Computed values

Crystal & Symmetry & System & Method & Remark & Theoretical band gap [eV] \\
\hline
(010)-oriented Ca$_{2}$MgO$_{6}$W surface & P2$_{1}$/c, No. 14 & 5.6 Å film & PBEsol & - & 2.91 \\
S$_{10}$Ti$_{2}$Zr$_{3}$ & C2/m, No. 12 & two-dimensional crystal, 1 layer & HISS & - & 1.85 \\
(10-10)-oriented B$_{6}$Nb$_{2}$Sc surface & P6/mmm, No. 191 & 13.9 Å film & HSE06 & - & 0.00 \\
Ba$_{2}$Ge$_{4}$PbRh$_{2}$Sn & Amm2, No. 38 & - & HSE06 & - & 0.00 \\
Ni$_{4}$W & C2/m, No. 12 & - & PBEsol & - & 0.00 \\
CaI$_{6}$Sr$_{2}$ & C2/m, No. 12 & - & HISS & - & 5.12 \\
Sc2Al3Ge2 & C2/m & - & WC+SOC & - & 0.00 \\
Au$_{2}$HfTi & C2/m, No. 12 & - & HSE06 & - & 0.00 \\
CuGa3AsPTe2 & I212121 & - & LDA & doubtful: the gap is so narrow that the bands may be crossed or inverted & 0.10 \\
Gd$_{2}$Ge$_{2}$O$_{7}$ & C2/m, No. 12 & - & r2SCAN & - & 4.36 \\
BeCd3Te2Se2 & Cmm2 & - & HSE06 & - & 1.77 \\
TaFeCo2As2 & Pmc21 & - & rMS-RPBEl & - & 0.00 \\